Calculated properties

Heusler LiAg2Sn (space group Fm-3m)
functional: LAK
electronic density of states near the Fermi level (within about 0.2 eV): 0.248 states/eV per atom
average electron speed at the Fermi level: 11.46 10⁵ m/s